Calculated properties

formula; symmetry; system; lab value; functional; remark; specific surface energy [J m⁻²]
Ru₂PtNi₂Al₅; No. 123; (110) slab, 4.3 Å film; -; PBEsol; -; 2.04
NiAs-type MoN; P63/mmc; (10-10) surface, 5.0 Å film; -; PET-MAD-S 1.6 (machine-learned potential); -; 0.72
theta-Al₂O₃; -; (001) slab, 21.9 Å film; Al2O3 (phase not stated): mean surface energy = 0.905 J/m² (polycrystal); PBE; doubtful: it includes the strain energy of another functional's geometry; 1.54
SrAg₂Si₂; No. 139; (100) slab, 6.5 Å film; -; PBEsol; doubtful: it includes the strain energy of another functional's geometry; 1.22
AuInTe₂; No. 156; (112̄0) slab, 9.1 Å film; -; PBEsol; -; 0.15
SiGeO₄; No. 65; (010) slab, 6.2 Å film; -; PBEsol; doubtful: it includes the strain energy of another functional's geometry; 0.91
epsilon-TaN; No. 189; (101̄0) slab, 12.0 Å film; -; AM05; doubtful: it includes the strain energy of another functional's geometry; 3.12
hexagonal close-packed Pb; -; (0001) slab, 8.7 Å film; Pb (fcc, Fm-3m): mean surface energy = 0.6 J/m²; PET-OMat-S (machine-learned potential); -; 0.27
2H-GaSb; -; (112̄0) slab, 6.5 Å film; -; PET-OMat-S (machine-learned potential); -; 0.41
WRuO₄; No. 65; (010) slab, 6.8 Å film; -; PET-OMAD-S (machine-learned potential); -; 1.22
beta-Pd₂As; -; (101̄0) slab, 5.8 Å film; -; r2SCAN; -; 0.97
pyrite-type CdSe₂; -; (001) slab, 10.1 Å film; -; PBE; -; 0.18
Zn₄S₃Se; No. 156; (112̄0) slab, 9.6 Å film; -; PET-OMat-S (machine-learned potential); -; 0.34
ScHfCo₂; No. 225; (110) slab, 4.4 Å film; -; PBE; -; 1.61
CoAg; No. 166; (112̄0) slab, 5.3 Å film; -; MACE-MPA-0 (machine-learned potential); -; 1.02
V2NbTa2C5; Immm; (001) surface, 23.0 Å film; -; PBEsol; -; 3.79